First-principles data

the Ca2YGa6(10-10) surface in P6/mmm, no. 191 (19.0 Å film) was studied in HSE06, where its calculated VBM–CBM gap equals 0.00 eV.